Simulation summary

Q: What does r2SCAN + one-dimensional multiphonon theory with HSE06 coupling give for Fe substituting for Hf (Fe_Hf) in monoclinic hafnia in P2_1/c, #14 (μ_tot(q = -1) = 5 μB, μ_tot(q = -2) = 4 μB) (remark: depends on where the coupling is taken; such values missed their lab check badly, and real capture can be far faster)?
A: The electron trapping cross-section at 300 K, direct multiphonon mechanism, trap charge -1 before capture is 1.3e-21 cm².